Simulation summary

As measured, TiAl (L1_0, P4/mmm) has a linear thermal expansion coefficient of 11 10⁻⁶/K. Within PBEsol, quasi-harmonic to first order, gamma titanium monoaluminide is found to have a PBEsol coefficient of linear thermal expansion (CLTE) at 300 K, averaged over the three axes of 9.5 ×10⁻⁶ K⁻¹, an average linear thermal expansion coefficient from 300 to 1000 K calculated with PBEsol of 10.5 ×10⁻⁶ K⁻¹ and an average Grüneisen parameter at 300 K (PBEsol) of 1.41.